DFT-PBEsol gives tetragonal Ti$_{8}$Sn in I4/mmm a density of electronic states g(E) within roughly 0.4 eV on either side of the Fermi level of 1.289 states/eV per atom.